Computed values

C$_{14}$H$_{15}$Cl$_2$N$_3$Zn (space group P-1) was studied in r2SCAN+rVV10, where its nearest neighbours (H–C) equals 1.08 Å, its nearest neighbours (N–C) equals 1.30 Å, its nearest neighbours (N–Zn) equals 2.03 Å and its nearest neighbours (Zn–Cl) equals 2.19 Å.
Within r2SCAN+rVV10, BeNaScTe$_3$ (space group Cmcm) is found to have a computed band gap of 1.08 eV.
In$_2$MgZn (space group R-3m) was studied in r2SCAN, where its volume equals 21.9 Å³/atom.
Heusler Cu2ZrAl (space group Fm-3m) was studied in r2SCAN, where its formation energy equals -0.39 eV/atom.